With RPBE on rescaled PBEsol geometries, we obtain for adsorbed atomic O on the (111) surface of Rh (Fm-3m) (unreconstructed, with the A step (close-packed, with a square microfacet), on the vicinal (557) surface with terraces 13.1 Å wide, one O per 8.0 Å of step, with O at the step, bonded to 2 Rh of the step's edge) (remark: not checked against measurements) an E − E(most stable terrace site) of -0.27 eV.
With DFT-PBEsol, we obtain for adsorbed H* on the (111) facet of copper (Fm-3m) (unreconstructed vicinal (557), A-type steps, 12.4 Å terraces, one H per 7.6 Å of step, H in an hcp site at the step, bound to 2 terrace and 1 step-foot Cu atoms) (remark: not checked against measurements) an E − E(most stable terrace site) of 0.05 eV.